Q: What does r2SCAN+rVV10//rev-vdW-DF2 give for the reaction Rh(acac)(CO)2* + O* → Rh(CO)2* + CH3C(O)2CHC(CH3)O* on Rh(111) (acac: acetylacetonate) (remark: the same calculation in rev-vdW-DF2 missed its lab check; the saddle is only one stage's, and another may be higher; DFT didn't follow the whole path; the slab's lower magnetic state isn't used)?
A: The activation barrier from the separately adsorbed reactants is 1.78 eV.

Q: What does ωB97M-V//ωB97X-D3(BJ) give for the gas-phase dissociation InMe(OMe)⁺ → In(OMe) + CH3⁺ (remark: not checked against measurements)?
A: The dissociation energy at 0 K is 3.82 eV.

Q: What does DFT (r2SCAN) give for cobalt incorporated on the silicon sublattice (Co_Si) in RuSi (ruthenium monosilicide) [Pm-3m, No. 221]?
A: The relaxation volume (216-site supercell) is -1.2 Å³, the distance from the defect atom to the nearest Ru atom is 2.58 Å, the Bader charge of the Co defect atom is 0.41 e and the local magnetic moment of the Co defect atom along the cell's is 1.97 μB.

Q: What does DFT (r2SCAN) give for the bcc Mo(110) / MnP-type PtSi(010) junction (listed from the bottom up, matched at 14:3 surface cells, strained by up to 2.1%, each crystal's close-packed rows turned from the last one's by 6°) (remark: an idealized interface)?
A: The interlayer spacing (between the lower Mo and the upper PtSi) is 2.20 Å, the shortest Mo-Si distance (between the lower Mo and the upper PtSi) is 2.46 Å and the shortest Mo-Pt distance (between the lower Mo and the upper PtSi) is 2.65 Å.

Task: estimate the LAK ΔSCF on r2SCAN geometries result for an O atom (neighbours Zn at 2.01 Å (which has 3 O), Ga at 2.02 Å (4 O), Zn at 2.08 Å (4 O), In at 2.19 Å (5 O); 2.51 Å from the defect) at an O vacancy holding one H (charge +1; as H on metal; the missing O was bonded to 1 In, 1 Ga and 1 Zn; nearest metals Ga at 1.8 Å, Zn at 1.9 Å, In at 2.2 Å, Zn at 3.2 Å and Ga at 3.2 Å) in amorphous InGaZnO4 cooled from the melt at 270 K/ps (remark: not checked against measurements; a learned potential made the glass; without the cell's charged background, about 0.2 eV higher per unit of positive charge).
Answer: core-level O 1s binding-energy shift (relative to its element's mean in the defect-free film) -0.07 eV

Task: estimate the r2SCAN+rVV10 result for a 6-atom silver nucleus on clean WC(0001) (W-terminated) (lowest flat-lying form).
Answer: shortest Ag-Ag distance within the cluster 2.82 Å, shortest distance to a surface W atom 2.74 Å, net Bader charge on the cluster -1.37 e, net Hirshfeld spin moment on the cluster 0.0 μB and adhesion energy against the free cluster frozen in this shape (positive if bound) 10.31 eV

Q: What does rev-vdW-DF2 give for an ordered monolayer of the alcohol C10H5F17O (R-OH → RO* + H*, R = 1H,1H,2H,2H-perfluorodecyl, H* on a surface anion) on Al2O3(0001) (α phase, clean surface) (2.04 molecules per nm², 2 per cell) (remark: a surface atom has sunk, which raises the work function, and another form may be as low)?
A: The number of gauche bonds in the tails is 2 per cell, the mean number of bonds to the surface is 2 per molecule, the mean bond length from the molecule's O to the surface's Al is 1.75 Å and the mean bond length from the molecule's F to the surface's Al is 1.94 Å.

Q: What does DFT (r2SCAN) give for a defect pair of oxygen incorporated on the phosphorus sublattice and antisite phosphorus on the indium sublattice (O_P–P_In) in cubic indium phosphide [F-43m, No. 216] (in its lowest form at each charge)?
A: The lowest principal value of the elastic dipole (positive if it expands the crystal) (charge +3, Fermi level at the valence band top) is -0.9 eV, the middle principal value of the elastic dipole (positive if it expands the crystal) (charge +3, Fermi level at the valence band top) is -0.9 eV and the highest principal value of the elastic dipole (positive if it expands the crystal) (charge +3, Fermi level at the valence band top) is 5.7 eV.

Q: What does HSE06-D3(BJ)//r2SCAN+rVV10 give for the reaction RuCpEt(CO)2 → Ru(C5H5)Et(CO)* + CO (RuCpEt(CO)2 = dicarbonyl(cyclopentadienyl)(ethyl)ruthenium) at a full inhibitor layer of acetic acid (bound by AcOH + OH* → C2H3O2* + H2O; 0.7 per nm²) on model SiOCH: methylated a-SiO2, 2.8 Si-CH3 nm⁻², 1.4 OH nm⁻² (1.45 nm² cell) (remark: not checked against measurements; one patch of a glass that a learned potential made; the slab may have a lower form)?
A: The reaction energy (from the separated reactants to the adsorbed products) is 1.32 eV and the reaction energy (from the separated reactants to the separated products) is 1.60 eV.

Task: estimate the RPBE-D3//r2SCAN+rVV10 result for AlMe2Cl adsorbed on β-Si3N4(0001) with 6.0 Si-H and 6.0 NH per nm² (coverage 0.67 per nm², intact) (remark: not checked against measurements).
Answer: adsorption energy (against half a free [AlMe2Cl]2 molecule) -0.48 eV

Task: estimate the harmonic transition-state theory on rev-vdW-DF2 result for cyclo[C(CH)CCHCHCH]* → cyclo[C(CH)CCCHCH]* + H* on Si-terminated IrSi(011) (b < a < c) (remark: this method missed its lab check on barriers).
Answer: log10 of the forward rate constant in s⁻¹ (200 °C) 1.6, log10 of the forward rate constant in s⁻¹ (300 °C) 3.6, log10 of the forward rate constant in s⁻¹ (400 °C) 5.0 and log10 of the backward rate constant in s⁻¹ (300 °C, per site at unit coverages) 4.0

Task: estimate the r2SCAN+rVV10 result for one Cr atom on free-standing pristine monolayer 1T-TiS2 (where it lands) (remark: this method missed its lab check).
Answer: distance from the sheet's mid-plane 2.32 Å